Simulation summary

1. trigonal NbWSe₂Te₂ (P3m1, no. 156), under biaxial strain of -3% in the (0001) plane: optB88-vdW calculated band gap 0.00 eV
2. rhombohedral MgSn₃S₄ (R3̄m, no. 166): PBEsol calculated band gap 0.00 eV
3. Ga7AlN8 (P3m1): WC calculated band gap 2.12 eV
4. tetragonal LaScAl₂O₆ (I4̄2m, no. 121), at a pressure of 1.5 GPa: PBEsol calculated band gap 3.00 eV
5. α-quartz germanium(IV) oxide (P3₂21, no. 154): PBEsol0 calculated band gap 5.74 eV; vs lab value: band gap 6.6 eV (hexagonal, quartz type)
6. orthorhombic Sr₂ZrTiO₆ (Amm2, no. 38): PBE calculated band gap 2.83 eV
7. ScPb2TaO6 (Amm2), -1% biaxial strain in the (001) plane: HSE03 calculated band gap 3.68 eV
8. Zr3N2O3 (Cmcm), +1% uniaxial strain along [001], other dimensions held: PBE (remark: doubtful: the k-points may have missed a band edge, or a crossing of bands) calculated band gap 2.83 eV
9. orthorhombic HfGeTi₂O₈ (Pmm2, no. 25): HSEsol calculated band gap 3.83 eV
10. rhombohedral WSeTe (R3m, no. 160): HSE06@PBE calculated band gap 1.12 eV
11. tetragonal TiGeO₄ (P4̄2₁m, no. 113), with the lattice vectors of SnGeO₄: PBEsol calculated band gap 1.21 eV
12. trigonal SnZrSe₄ (P3̄m1, no. 164), with the lattice vectors of SnGeSe₄: rev-vdW-DF2 calculated band gap 0.00 eV
13. Pb2ZrSnO6 (Amm2), +2% biaxial strain in the (001) plane, other dimensions held: HSE06@PBE calculated band gap 3.33 eV
14. cubic hafnium(IV) silicate (F4̄3m, no. 216): HSE06 (remark: doubtful: the step to a band edge, which was taken from another method's bands, may not hold here) calculated band gap 7.21 eV; vs lab value: HfSiO4 (amorphous): band gap 6.0 eV
15. La2LuAlO6 (P-6m2): HSE06@PBE calculated band gap 4.92 eV
16. rock-salt lithium fluoride: GW (G0W0 from PBE) calculated band gap 13.74 eV; vs lab value: band gap 13.7 eV (single crystal, direct)